First-principles data

crystal; symmetry; system; method; remark; result
gas-phase ligand exchange SiH2I2 + Al(N(CH3)2)3 → SiH2IN(CH3)2 + Al(N(CH3)2)2I; -; -; ωB97M-V//ωB97X-D3(BJ); not checked against measurements; "298 K reaction enthalpy -65.3 kJ/mol; Gibbs free energy of reaction at 100 °C and 1 bar -71.9 kJ/mol; Gibbs free energy of reaction at 200 °C and 1 bar -73.3 kJ/mol; Gibbs free energy of reaction at 300 °C and 1 bar -74.7 kJ/mol; Gibbs free energy of reaction at 400 °C and 1 bar -76.0 kJ/mol"
amorphous InGaZnO4 surface carrying 6.9 × 10¹⁴ OH/cm²; -; "band of the wag of CH2 bonded to C and O (mixed with the umbrella of CH3 bonded to C; 3 modes per cell) at the reacting site after the step O-H* + Si(OEt)4 → O-Si(OEt)3* + EtOH, 1.2 nm² cell"; DFT (PBEsol); "such values missed their lab check in r2SCAN+rVV10; one small patch, and a learned potential made the glass; the product may have lower forms"; mean harmonic wavenumber weighted by IR intensity 1345 cm⁻¹
dissociation of adsorbed AlHF into AlH* and F* on Al-terminated ZrAl3(110) (D0₂₃ structure); -; -; rev-vdW-DF2; -; "length of the breaking Al-F bond in the transition state 3.49 Å; modulus of the imaginary harmonic frequency of the transition structure on a rigid slab 58 cm⁻¹; q_ads(TS), net Bader charge -1.05 e; E_ZPE(TS) − E_ZPE(IS) -0.03 eV"
tetragonal Ru2Al3; No. 139; Ni diffusing by the vacancy mechanism, on Al's site, paired with a vacancy of Al; DFT (r2SCAN); not checked against measurements; vacancy–solute binding energy, positive for attraction 0.08 eV
the reaction CH2CHCH* → CHCHCH* + H* on Ir(100); -; -; r2SCAN+rVV10//rev-vdW-DF2; the same calculation in rev-vdW-DF2 missed its lab check; intrinsic activation energy of the surface step, from the adsorbed reactant 0.07 eV
Si0.5Ge0.5(100)-(2×1), with one Cl on each dimer atom; -; "etch step (*Si)GeCl3 + Cl(g) → *Si• + GeCl4(g) (Cl• breaking the last Ge-Si back bond, from the Ge side; once the site has reacted with 2 Cl2), at a site where one Ge atom starts bonded to Cl at 2.17, Cl at 2.18, Cl at 2.19, Si at 2.53 Å, 1.22 nm² cell"; r2SCAN+rVV10; "this method missed its lab check on barriers; a lower path may exist; includes the strain of a crowded layer; one random arrangement of the alloy; semilocal DFT tends to lower or remove radicals' barriers; without the halogen atom's spin-orbit coupling"; ΔETS (relative to the separated reactants) 0.07 eV
bare Ru(0001); -; "Cl atom (in Cl3Si; bonded to Si, and to Ru of the surface; one of 2 alike) of the adsorbed product of the step SiCl4 → SiCl3* + Cl*, coverage 0.99 per nm²"; r2SCAN ΔSCF on r2SCAN+rVV10 geometries; "its lab check passed, but had no case like this; the product may have lower forms"; Cl 2p3/2 binding energy (referenced to the Fermi level, calibrated to one measured line) 199.19 eV
Li diffusion in bulk Rh; -; -; DFT (PBEsol); the same calculation in r2SCAN missed its lab check; activation energy of diffusion, Ea, with any defect formation energy included 3.79 eV
In-Zn-O in the amorphous phase (In:Zn at. ratio 5:1); -; "In atom (bonded to 6 O; to 5 O without the defect; 3.65 Å from the defect) at an O vacancy (charge +2; the missing O was bonded to 4 In; nearest metals In at 1.8 Å, In at 2.4 Å, In at 2.9 Å, In at 3.0 Å and Zn at 3.2 Å)"; DFT (r2SCAN); "such values missed their lab check, which had only other elements; a learned potential made the glass"; "¹¹⁵In quadrupole coupling C_Q (eQV_zz/h) -252 MHz; EFG asymmetry parameter η 0.62"
near-interfacial C DB (three back bonds to Si) with added O in a stack of SiO2 on {0001}-oriented 4H-SiC; -; 0.9 Å into the 4H-SiC from interface 2, the C face, (000-1), of 4H-SiC against SiO2; hybrid DFT (HSE06); one site in one model; "net spin magnetic moment in charge state +1 2 μB; shortest bond length of the O atom, to C, charge state +1 1.248 Å; intrinsic atomic orbital (IAO) partial charge of O in charge state +1 -0.19 e; largest atomic Hirshfeld spin population, on O, charge state +1 0.78 μB"
amorphous InGaZnO_x (In/Ga/Zn molar ratio 1/3/6); -; Zn atom (bonded to 4 O at 1.94 to 2.05 Å) (the lower in coupling of 2 such), defect-free, quenched sample 7; LAK on r2SCAN geometries; "such values missed their lab check; a learned potential made the glass"; ⁶⁷Zn quadrupole coupling constant (C_Q) 9.4 MHz
In-Zn-O in the amorphous phase (In:Zn at. ratio 1:2); -; "O atom (bonded to 2 In and 1 Zn; 3.07 Å from the defect) at interstitial H (charge -1; as H on metal; nearest metals In at 1.9 Å, Zn at 2.0 Å, In at 2.2 Å, In at 3.2 Å and In at 3.2 Å)"; HSE06 on r2SCAN geometries; "such values missed their lab check; a learned potential made the glass; usually not the lowest form at this charge; the sign means little, as η is near 1"; C_Q(¹⁷O) -4.31 MHz
(111)-oriented bixbyite In2O3 with a bare surface; -; "F atom (in F5W; bonded to W; F-W 1.88 Å) of reacted WF6 (split into F5W (on In and O) and F (on In)), coverage 0.56 per nm²"; HSE06 ΔSCF on r2SCAN+rVV10 geometries; "not checked against measurements; other products may be lower; less sure, as electrons probably drifted into a level that the hole pulls down"; F 1s core-electron binding energy shift (ΔCEBE) relative to F bound to W in an isolated WF6 molecule -3.09 eV
Si(100)-(2×1), with one NH2 and one H on each dimer, and every NH2 on the same side of the row; -; band of the wag of NH2 bonded to Hf and Si (one mode per cell) at the reacting site after the step N-H* + HfCl4 → N-HfCl3* + HCl, 1.2 nm² cell; r2SCAN+rVV10; "not checked against measurements; the product may have lower forms"; IR band intensity per simulation cell (electric field along the surface normal) 20 km/mol
SiH2Cl2(a) → SiH2Cl(a) + Cl(a) on CoSi2(110)-Co/Si; -; -; harmonic transition-state theory on rev-vdW-DF2; "this method missed its lab check on barriers; it probably has a faster way to split"; "200 °C forward rate constant, log10(k/s⁻¹) 7.6; 300 °C forward rate constant, log10(k/s⁻¹) 8.4; 400 °C forward rate constant, log10(k/s⁻¹) 8.9; log10 of the site-normalized backward rate constant in s⁻¹ at unit coverages, 300 °C 0.9; log10 of the reaction probability per incident gas molecule at 300 °C -4.2"
ordered Hf0.5Zr0.5O2; No. 7; Y_{Hf}-Y_{Zr}, polar orthorhombic phase, Hf and Zr in alternate (001) planes, charge -1, spin 1/2, about C1 symmetry, nucleus: Hf with 7 O at 2.06 to 2.22 Å, 2.12 Å from the atom with the most spin; hybrid DFT (HSE06); this charge is never the stable one; "∫(ρ↑ − ρ↓) dV over the atom's Voronoi cell -0.011 electrons; s-orbital spin population in the atom's PAW sphere -0.001 electrons; spin-up minus spin-down p occupation in the atom's PAW sphere -0.001 electrons; d contribution to the site's PAW-sphere spin magnetisation -0.011 electrons"
amorphous In-Ga oxide (In:Ga = 2:1); -; "In atom (bonded to 4 O and 1 H; to 5 O without the defect; 1.95 Å from the defect) at an O vacancy holding one H (charge +1; as H on metal; the missing O was bonded to 2 In and 1 Ga; nearest metals Ga at 2.0 Å, In at 2.1 Å, In at 2.2 Å, In at 3.4 Å and In at 3.6 Å)"; LAK on r2SCAN geometries; "such values missed their lab check, which had only other elements; a learned potential made the glass; includes a lasting rearrangement of the glass"; ¹¹⁵In quadrupole coupling C_Q (eQV_zz/h) -134 MHz
gaseous P(NEtMe)2(OH); -; name: bis(ethylmethylamino)(hydroxy)phosphine; PBE0-D3(BJ)//ωB97X-D3(BJ); not checked against measurements; "vertical IP 7.52 eV; adiabatic ionization energy (AIE) 6.94 eV"
interstitial H near SiO2 on polar GaN faces; -; 1.8 Å into the amorphous SiO2 from interface 1, the Ga face, (0001), of GaN against SiO2, bonded to 1 O at charge +1, bonded to 1 Si at charge -1; HISS; "one site in one model; a metastable level in HSE06; includes a wider rearrangement of the stack; the H stays a proton, with its electrons on the stack's own atoms; its depth differs with its charge; the same calculation in HSE06 missed its lab check"; +1/0 trap level above the GaN valence band edge 3.97 eV
bare β-Ga2O3(010); -; "surface Ga atom (bonded to 5 O; 1.7 Å below the adsorbate-free surface's top heavy atom) beside reacted AlMe3 (split into C2H6Al (on Ga and O) and CH3 (on Ga)), coverage 0.73 per nm²"; PBEsol ΔSCF on r2SCAN+rVV10 geometries; "its lab check passed, but had no case like this; the surface is metastable, as it has a lower form; other products may be lower"; Ga 2p3/2 CLS relative to the substrate component 0.42 eV
rock-salt MgO supercell with 1 of its 16 Mg atoms replaced by Be; -; (111) film at -1% biaxial strain, space group Cm, pseudocubic axes a ≤ b ≤ c; r2SCAN+rVV10; "this method missed its lab check; r2SCAN+rVV10 missed a lab check of how strain shifts anatase's soft mode"; "soft-mode fraction of the ionic dielectric constant along a 0.10; fraction of the b-axis ionic permittivity due to the soft mode 0.10"
orthorhombic Sb2Se3; Pnma; Ag on Sb's site, on the 4c site with 6 Se neighbours at a mean 2.95 Å; hybrid DFT (HSE06); this charge state isn't settled; "minimum Ag–Se interatomic distance in charge state +2 2.61 Å; Δr(Ag) from the lattice site, q = +2 0.84 Å; minimum Ag–Se interatomic distance in charge state +1 2.66 Å; Δr(Ag) from the lattice site, q = +1 0.52 Å; minimum Ag–Se interatomic distance in charge state 0 2.70 Å; Δr(Ag) from the lattice site, q = 0 0.97 Å"
CF4 on unpassivated AlN(10-10); -; coverage 1.08 per nm², intact; ωB97M-V//r2SCAN+rVV10; not checked against measurements; electronic adsorption energy ΔE_ads, exothermic negative -0.38 eV
c-boron nitride; -; Cr_{B} defect, net spin 2 μB at charge +1 and 3 μB at charge 0; hybrid DFT (HSE06); such values missed their lab check; "energy released on relaxing charge state +1 from the equilibrium geometry of charge state 0 to its own 0.64 eV; Huang–Rhys factor in charge state +1, starting from the geometry of charge state 0 8.6; effective mode energy in charge state +1, one-dimensional +1/0 configuration coordinate 64 meV; energy released on relaxing charge state 0 from the equilibrium geometry of charge state +1 to its own 0.65 eV; Huang–Rhys factor in charge state 0, starting from the geometry of charge state +1 8.5; effective mode energy in charge state 0, one-dimensional +1/0 configuration coordinate 66 meV"
gas-phase addition of Si2H6 to Nb((CH3)3CN)(N(CH3)2)3 to give Nb(SiH3NC(CH3)3)(N(CH3)2)3(SiH3) (with Si2H6 as the second reactant); -; -; r2SCAN-D4//ωB97X-D3(BJ); not checked against measurements; enthalpic barrier at 298 K from infinitely separated reactants along the singlet reaction path 71.1 kJ/mol
V_O containing one H in amorphous In_1Sn_1Zn_1O_x; -; charge -1, with H bonded to Zn at 1.66 Å, Zn at 1.82 Å, and 2.48 Å from the nearest O; DFT (r2SCAN); "a learned potential made the glass; this method's wavenumbers just missed their lab check"; "highest harmonic vibrational frequency of H 1589 cm⁻¹; q_Bader(H) -0.48 e"
α-cristobalite SiO2(101) slab with single (Q3) silanols at a coverage of 4.9 nm⁻²; -; "C atom (in C10H11HfO; bonded to H, 2 C and Hf; one of 10 alike) of the adsorbed product of the step O-Hf(C5H5)2Cl* + H2O → O-Hf(C5H5)2(OH)* + HCl (earlier: HfCp2Cl2 binds at O-H and loses Cl as HCl), coverage 0.61 per nm²"; PBEsol ΔSCF on r2SCAN+rVV10 geometries; "not checked against measurements; the product may have lower forms"; core-level C 1s binding-energy shift (relative to C bonded to H, 2 C and Hf in gaseous HfCp2Cl2) -0.23 eV
bare GaAs(110); -; "surface Ga atom (bonded to 3 As, and to O of the adsorbate; 0.5 Å below the adsorbate-free surface's top heavy atom; one of 2 alike) beside intact adsorbed O2, coverage 0.74 per nm²"; r2SCAN ΔSCF on r2SCAN+rVV10 geometries; "its lab check passed, but had no case like this; a bond of the surface opens"; "Ga 2p3/2 CLS relative to the substrate component 0.26 eV; initial-state component of the Ga 2p3/2 binding energy shift with respect to the substrate line -0.12 eV; Ga 2p3/2 final-state shift vs. the substrate line 0.38 eV"
a single W adatom on Cu(100) with Mg in a quarter of its top layer; -; -; DFT (PBEsol); "not checked against measurements; the adatom is metastable, as it's lower once it enters or rearranges the surface; functionals disagree on its spin; the added element's arrangement is assumed"; "adatom migration barrier for hopping in the most favourable direction 0.945 eV; activation barrier for atomic exchange between the adatom and the surface layer 0.387 eV"
cubic ScAl; No. 221; Ga_{Al} defect, rich limits set by the pure elements or spontaneous vacancies, ignoring other compounds; RPBE on r2SCAN geometries; not checked against measurements; "dissolution energy of Ga from bulk Ga (Sc-rich) -1.08 eV; dissolution energy of Ga from bulk Ga (Al-rich) -0.22 eV"
bare hexagonal La2O3(0001); -; "O atom (bonded to H and C, and to La of the surface; donating an H bond to O) of intact adsorbed MeOH, coverage 0.83 per nm²"; r2SCAN ΔSCF on r2SCAN+rVV10 geometries; "its lab check passed, but had no case like this; the substrate's O line converged slowly; at best metastable, as a reacted form is lower; a little less sure, as it converged slowly"; "O 1s CLS relative to the substrate component 3.92 eV; O 1s final-state shift vs. the substrate line 1.99 eV"
surface step Si3H8* + F* → SiH3SiH2SiH2* + HF* on the Mo/Si-terminated (110) surface of tetragonal MoSi2; -; -; r2SCAN+rVV10//rev-vdW-DF2; "not checked against measurements; an adsorbate has partly split; a bond is so stretched that an adsorbate may be little more than its pieces"; energy of reaction with all species adsorbed separately 0.71 eV